{"formula": "Nb3Ta2C5", "sg": "R-3m", "xc": "r²SCAN", "lattice parameter along the a axis [angstrom]": 3.164, "lattice parameter c [angstrom]": 38.75}